Computed values

reaction [Ag(H2O)5]⁺ + C3H4N2 ⇌ [Ag(C3H4N2)(H2O)3]⁺ + 2 H2O in water, ligand, in any protonation state: pyrazole by LC-ωPBE-D3(BJ)/SMD//B3LYP-D4 with no outer waters (remark: the same calculation in ωB97M-V/SMD missed its lab check; the method's mean absolute error on like measurements is 8.8 log units; a structure keeps a stray imaginary mode) => log K for binding at 25 °C 4.7
reaction [Sc(H2O)7]³⁺ + C2O4²⁻ ⇌ [Sc(C2O4)(H2O)5]⁺ + 2 H2O in aqueous solution, ligand, in any protonation state: oxalate by DLPNO-CCSD(T)/CBS//B3LYP-D4 plus ωB97M-V/SMD solvation with no outer waters (remark: the same calculation in ωB97M-V/SMD missed its lab check; the method's mean absolute error on like measurements is 9.5 log units) => log K for binding at 25 °C 24.1
the aqueous equilibrium [Zn(H2O)6]²⁺ + C2H8N2 ⇌ [Zn(C2H8N2)(H2O)4]²⁺ + 2 H2O, ligand, in any protonation state: ethylenediamine by r2SCAN-D4/SMD//B3LYP-D4 with 12 explicit outer waters (remark: the same calculation in ωB97M-V/SMD missed its lab check; the method's mean absolute error on like measurements is 1.9 log units; a structure keeps a stray imaginary mode) => log K for binding at 25 °C 9.8
aqueous equilibrium [Al(H2O)6]³⁺ + C2H4O7P2⁴⁻ ⇌ [Al(C2H4O7P2)(H2O)4]⁻ + 2 H2O, ligand, in any protonation state: 1-hydroxyethane-1,1-diphosphonate by r2SCAN-D4/SMD//B3LYP-D4 with 12 explicit outer waters (remark: the same calculation in ωB97M-V/SMD missed its lab check; the method's mean absolute error on like measurements is 1.9 log units) => log K for binding at 25 °C 21.5
aqueous equilibrium [Ce(H2O)9]⁴⁺ + C2O4²⁻ ⇌ [Ce(C2O4)(H2O)6]²⁺ + 3 H2O, ligand, in any protonation state: oxalate by LC-ωPBE-D3(BJ)/SMD//B3LYP-D4 with no outer waters (remark: the same calculation in ωB97M-V/SMD missed its lab check; the method's mean absolute error on like measurements is 8.8 log units) => log K for binding at 25 °C 29.0
the aqueous equilibrium [Fe(NH3)4(H2O)2]²⁺ + NH3 ⇌ [Fe(NH3)5(H2O)]²⁺ + H2O by ωB97M-V/C-PCM//B3LYP-D4 with no outer waters (remark: the same calculation in ωB97M-V/SMD missed its lab check; a species may have a lower form) => log K for binding at 25 °C 1.5
the aqueous equilibrium [Y(H2O)8]³⁺ + HPO4²⁻ ⇌ [Y(HPO4)(H2O)8]⁺, ligand, in any protonation state: phosphate by r2SCAN-D4/SMD//B3LYP-D4 with no outer waters (remark: the same calculation in ωB97M-V/SMD missed its lab check; the method's mean absolute error on like measurements is 8.8 log units) => log K for binding at 25 °C 14.3
Cl⁻ coordination to aqueous [AuCl(H2O)3]²⁺ forming [AuCl2(H2O)2]⁺ and releasing H2O by ωB97M-V/C-PCM//B3LYP-D4 with no outer waters (remark: the same calculation in ωB97M-V/SMD missed its lab check) => log K for binding at 25 °C 29.4
reaction of aqueous Cu(C2H3O2)(H2O) with C2H3O2⁻ to form Cu(C2H3O2)2⁻ and H2O, ligand, in any protonation state: acetate by ωB97M-V/SMD//B3LYP-D4 with 12 explicit outer waters plus a DLPNO-CCSD(T) correction found without them (remark: the same calculation in ωB97M-V/SMD missed its lab check; the method's mean absolute error on like measurements is 2.3 log units) => log K for binding at 25 °C 1.3
F⁻ coordination to aqueous [YF(H2O)7]²⁺ forming [YF2(H2O)6]⁺ and releasing H2O by ωB97M-V/C-PCM//B3LYP-D4 with no outer waters (remark: the same calculation in ωB97M-V/SMD missed its lab check) => log K for binding at 25 °C 18.7
[Ga(NH3)(H2O)5]³⁺ + NH3 ⇌ [Ga(NH3)2(H2O)4]³⁺ + H2O in water by r2SCAN-D4/SMD//B3LYP-D4 with 12 explicit outer waters (remark: the same calculation in ωB97M-V/SMD missed its lab check; the method's mean absolute error on like measurements is 1.9 log units) => log K for binding at 25 °C 3.8
aqueous complexation reaction [Ru(H2O)6]³⁺ + C2H4NO2⁻ = [Ru(C2H4NO2)(H2O)4]²⁺ + 2 H2O, ligand, in any protonation state: acetohydroxamate by r2SCAN-D4/SMD//B3LYP-D4 with 12 explicit outer waters (remark: the same calculation in ωB97M-V/SMD missed its lab check; the method's mean absolute error on like measurements is 1.9 log units) => log K for binding at 25 °C 14.4
substitution of C7H5N2⁻ for H2O in aqueous [Ru(H2O)6]³⁺ to form [Ru(C7H6N2)(OH)(H2O)4]²⁺, ligand, in any protonation state: benzimidazole by PBE0-D3(BJ)/SMD//B3LYP-D4 with 12 explicit outer waters (remark: the same calculation in ωB97M-V/SMD missed its lab check; the method's mean absolute error on like measurements is 2.2 log units) => log K for binding at 25 °C 21.4
the aqueous equilibrium [Sc(H2O)7]³⁺ + H2PO4⁻ ⇌ [Sc(H2PO4)(H2O)5]²⁺ + 2 H2O, ligand, in any protonation state: phosphate by LC-ωPBE-D3(BJ)/SMD//B3LYP-D4 with no outer waters (remark: the same calculation in ωB97M-V/SMD missed its lab check; the method's mean absolute error on like measurements is 8.8 log units) => log K for binding at 25 °C 12.9
[AuBr2(H2O)2]+ + Br- = [AuBr3(H2O)] + H2O (aqueous) by PBE0-D3(BJ)/SMD//B3LYP-D4 with no outer waters (remark: the same calculation in ωB97M-V/SMD missed its lab check; the method's mean absolute error on like measurements is 8.8 log units) => log K for binding at 25 °C 20.9
the aqueous equilibrium [Ga(H2O)6]³⁺ + C6H5O7³⁻ ⇌ [Ga(C6H5O7)(H2O)3] + 3 H2O, ligand, in any protonation state: citrate by r2SCAN-D4/SMD//B3LYP-D4 with 12 explicit outer waters (remark: the same calculation in ωB97M-V/SMD missed its lab check; the method's mean absolute error on like measurements is 1.9 log units) => log K for binding at 25 °C 15.9
complexation reaction [CdCl2(H2O)4] + Cl⁻ ⇌ [CdCl3(H2O)3]⁻ + H2O in aqueous solution by DLPNO-CCSD(T)/CBS//B3LYP-D4 plus ωB97M-V/SMD solvation with no outer waters (remark: the same calculation in ωB97M-V/SMD missed its lab check; the method's mean absolute error on like measurements is 9.5 log units) => log K for binding at 25 °C 6.5
binding of C3H2O4²⁻ to [Ni(C3H2O4)(H2O)4] in water to give [Ni(C3H2O4)2(H2O)2]²⁻ and 2 H2O, ligand, in any protonation state: malonate by ωB97M-V/C-PCM//B3LYP-D4 with no outer waters (remark: the same calculation in ωB97M-V/SMD missed its lab check) => log K for binding at 25 °C 13.7
the aqueous equilibrium [Cu(H2O)4]⁺ + C2H3O2⁻ ⇌ [Cu(C2H3O2)(H2O)] + 3 H2O, ligand, in any protonation state: acetate by DLPNO-CCSD(T)/CBS//B3LYP-D4 plus ωB97M-V/SMD solvation with no outer waters (remark: the same calculation in ωB97M-V/SMD missed its lab check; the method's mean absolute error on like measurements is 9.5 log units) => log K for binding at 25 °C 11.8
reaction [Ag(H2O)4]⁺ + C2H7NO ⇌ [Ag(C2H7NO)(H2O)]⁺ + 3 H2O in water, ligand, in any protonation state: ethanolamine by r2SCAN-D4/SMD//B3LYP-D4 with 12 explicit outer waters (remark: the same calculation in ωB97M-V/SMD missed its lab check; the method's mean absolute error on like measurements is 1.9 log units) => log K for binding at 25 °C 3.9
reaction of [Cu(H2O)4]⁺ with C6H4N3⁻ in water yielding dissolved [Cu(C6H4N3)(H2O)] plus 3 H2O, ligand, in any protonation state: benzotriazole by ωB97M-V/C-PCM//B3LYP-D4 with no outer waters (remark: the same calculation in ωB97M-V/SMD missed its lab check) => log K for binding at 25 °C 10.8
the aqueous equilibrium [Pd(H2O)4]²⁺ + NH3 ⇌ [Pd(NH3)(H2O)3]²⁺ + H2O by ωB97M-V/SMD//B3LYP-D4 with 12 explicit outer waters plus a DLPNO-CCSD(T) correction found without them (remark: the same calculation in ωB97M-V/SMD missed its lab check; the method's mean absolute error on like measurements is 2.3 log units; a structure keeps a stray imaginary mode) => log K for binding at 25 °C 11.1
aqueous complexation reaction [Al(H2O)6]³⁺ + C6H4NO2⁻ = [Al(C6H4NO2)(H2O)4]²⁺ + 2 H2O, ligand, in any protonation state: picolinate by ωB97M-V/SMD//B3LYP-D4 with no outer waters (remark: this method missed its lab check; the method's mean absolute error on like measurements is 8.1 log units) => log K for binding at 25 °C 17.1, standard Gibbs free energy of reaction at 25 °C -97.9 kJ/mol
reaction [Sr(H2O)9]²⁺ + NH2OH ⇌ [Sr(NH2OH)(H2O)7]²⁺ + 2 H2O in aqueous solution, ligand, in any protonation state: hydroxylamine by ωB97M-V/SMD//B3LYP-D4 with 12 explicit outer waters (remark: this method missed its lab check; the method's mean absolute error on like measurements is 1.8 log units) => log K for binding at 25 °C 1.3, standard Gibbs free energy of reaction at 25 °C -7.5 kJ/mol
[Cu(H2O)6]²⁺ + C3H3N2⁻ = [Cu(C3H4N2)(OH)(H2O)3]⁺ + 2 H2O (aqueous), ligand, in any protonation state: imidazole by ωB97M-V/SMD//B3LYP-D4 with 12 explicit outer waters (remark: this method missed its lab check; the method's mean absolute error on like measurements is 1.8 log units) => log K for binding at 25 °C 14.9, standard Gibbs free energy of reaction at 25 °C -85.3 kJ/mol
the aqueous equilibrium [Pt(H2O)4]²⁺ + C3H3N2⁻ ⇌ [Pt(C3H4N2)(OH)(H2O)2]⁺ + H2O, ligand, in any protonation state: imidazole by r2SCAN-D4/SMD//B3LYP-D4 with 12 explicit outer waters (remark: the same calculation in ωB97M-V/SMD missed its lab check; the method's mean absolute error on like measurements is 1.9 log units) => log K for binding at 25 °C 26.6
the aqueous equilibrium [Ru(H2O)6]²⁺ + CH2N5⁻ ⇌ [Ru(CH2N5)(H2O)5]⁺ + H2O, ligand, in any protonation state: 5-aminotetrazolate by PBE0-D3(BJ)/SMD//B3LYP-D4 with 12 explicit outer waters (remark: the same calculation in ωB97M-V/SMD missed its lab check; the method's mean absolute error on like measurements is 2.2 log units; a structure keeps a stray imaginary mode) => log K for binding at 25 °C 12.7
ligand exchange [Y(H2O)8]³⁺ + F⁻ → [YF(H2O)7]²⁺ + H2O in water by ωB97M-V/SMD//B3LYP-D4 with 12 explicit outer waters (remark: this method missed its lab check; the method's mean absolute error on like measurements is 1.8 log units) => log K for binding at 25 °C 4.5, standard Gibbs free energy of reaction at 25 °C -25.5 kJ/mol
the aqueous equilibrium [Ga(H2O)6]³⁺ + C2F3O2⁻ ⇌ [Ga(C2F3O2)(H2O)5]²⁺ + H2O, ligand, in any protonation state: trifluoroacetate by DLPNO-CCSD(T)/CBS//B3LYP-D4 plus ωB97M-V/SMD solvation with no outer waters (remark: the same calculation in ωB97M-V/SMD missed its lab check; the method's mean absolute error on like measurements is 9.5 log units) => log K for binding at 25 °C 7.2
complexation equilibrium [Ni(H2O)6]²⁺ + C3H2O4²⁻ ⇌ [Ni(C3H2O4)(H2O)4] + 2 H2O in water, ligand, in any protonation state: malonate by r2SCAN-D4/SMD//B3LYP-D4 with no outer waters (remark: the same calculation in ωB97M-V/SMD missed its lab check; the method's mean absolute error on like measurements is 8.8 log units) => log K for binding at 25 °C 15.5
the aqueous equilibrium [Cu(NH3)(H2O)4]²⁺ + NH3 ⇌ [Cu(NH3)2(H2O)4]²⁺ by ωB97M-V/SMD//B3LYP-D4 with 12 explicit outer waters (remark: this method missed its lab check; the method's mean absolute error on like measurements is 1.8 log units) => log K for binding at 25 °C 5.5, standard Gibbs free energy of reaction at 25 °C -31.1 kJ/mol
aqueous equilibrium [Co(H2O)6]³⁺ + C6H5O7³⁻ ⇌ [Co(C6H5O7)(H2O)3] + 3 H2O, ligand, in any protonation state: citrate by PBE0-D3(BJ)/SMD//B3LYP-D4 with 12 explicit outer waters (remark: the same calculation in ωB97M-V/SMD missed its lab check; the method's mean absolute error on like measurements is 2.2 log units) => log K for binding at 25 °C 25.5